Calculated properties

## trigonal iron protactinium molybdenum oxide FePaMoO₆ in P-31c
HSE06 hybrid DFT results
theoretical Eg: 0.8 eV

## monoclinic barium palladium oxide Ba₃PdO in C2/c
HSE06 hybrid DFT results
theoretical Eg: 0.0 eV

## rhombohedral sodium cadmium fluoride Na₃CdF₆ in R-3
r2SCAN meta-GGA results
theoretical Eg: 0.0 eV

## C5H14N2O7Se2V in P21
HSE06 hybrid DFT results
theoretical Eg: 4.0 eV

## rhombohedral Ac1 Br1 Si1 in R-3m
HSE06 hybrid DFT results
theoretical Eg: 0.0 eV

## monoclinic C₈H₁₆Au₂N₈Zn in C2/m
HSE06 hybrid DFT results
theoretical Eg: 2.7 eV

## monoclinic barium aluminum antimonide Ba₂Al₂Sb₃ in C2/m
HSE06 hybrid DFT results
theoretical Eg: 0.0 eV

## double perovskite Sr₂CrSbO₆ in I4/m
HSE06 hybrid DFT results
theoretical Eg: 3.5 eV